{"compound": "Nb3SrS6", "space_group": "P63/mcm, hexagonal", "method": "r²SCAN", "average atomic basin volume of strontium from Bader analysis [Å3]": 20.8, "average atomic basin volume of niobium from Bader analysis [Å3]": 13.1, "average atomic basin volume of sulfur from Bader analysis [Å3]": 26.5}
{"compound": "MnCaP4O12", "space_group": "C2/c, monoclinic", "method": "r2SCAN+U", "volume [A^3/atom]": 13.4}
{"compound": "Ru2AuZn9", "space_group": "P4/mmm", "method": "r²SCAN", "unscreened plasma energy of the conduction electrons [eV]": 4.60, "smallest principal value of unscreened ħω_p [eV]": 3.72, "lowest-energy plasmon [eV]": 14.65, "negative of the ratio of the real to the imaginary part of the permittivity at 633 nm": 0.41, "α_s (opaque sample) [%]": 38, "fraction of daylight transmitted by a 10-nm-thick film [%]": 25}
{"compound": "AlIn2PdRh2Zr3", "space_group": "Amm2, orthorhombic", "method": "r²SCAN", "Zr 4d projected DOS at the Fermi level (states/eV per Zr atom)": 0.58, "Rh 4d projected DOS at the Fermi level (states/eV per Rh atom)": 0.39, "Pd 4d projected DOS at the Fermi level (states/eV per Pd atom)": 0.15, "In 5s projected DOS at the Fermi level (states/eV per In atom)": 0.018, "In 5p projected DOS at the Fermi level (states/eV per In atom)": 0.42, "Al 3p projected DOS at the Fermi level (states/eV per Al atom)": 0.33}
{"compound": "InSr2Ge", "space_group": "Amm2, orthorhombic", "method": "r²SCAN", "density of states at the Fermi level [per eV per atom]": 0.28}
{"compound": "AuAgCuMg3Y3", "space_group": "P-6, hexagonal", "method": "r²SCAN", "ΔH_f [eV/atom]": -0.41}
{"compound": "Pu3PaK3Se8", "space_group": "R-3m, rhombohedral", "method": "r2SCAN+rVV10", "net magnetic moment μ [μ_B/atom]": 1.07}
{"compound": "Cu2ScSi2", "space_group": "I4/mmm, tetragonal", "method": "r²SCAN", "real part of the dielectric constant at a wavelength of 633 nm": 1.4, "imaginary part of the relative permittivity at 633 nm": 22}
{"compound": "Ga5Cu6La3", "space_group": "Immm, orthorhombic", "method": "r²SCAN", "ratio of absorption cross-section to particle volume for a small sphere suspended in water at wavelengths of 400 to 700 nm [μm²/μm³]": 17, "ratio of absorption cross-section to particle volume for a small sphere suspended in water at wavelengths of 700 to 1350 nm [μm²/μm³]": 5.6}
{"compound": "IrNiSr3O6", "space_group": "R-3c, rhombohedral", "method": "r2SCAN+U", "net magnetic moment μ [μ_B/atom]": 0.09}
{"compound": "Zr2P2O12S", "space_group": "Pc, monoclinic", "method": "r²SCAN", "r2SCAN band gap without spin-orbit coupling [eV]": 5.04}
{"compound": "PaMn2Tl3Te6", "space_group": "C2/m, monoclinic", "method": "r2SCAN+rVV10", "minimum Mn–Te interatomic distance [Å]": 2.93, "minimum Pa–Te interatomic distance [Å]": 3.00, "minimum Tl–Te interatomic distance [Å]": 3.39}